Compound & Symmetry & Method & ⟨ε$_∞$⟩ & Polarization-averaged long-wavelength refractive index \\
\hline
Na$_3$PS$_4$ & Pmn2$_1$ & r²SCAN+D3(BJ)-ATM & 3.152 & 1.775 \\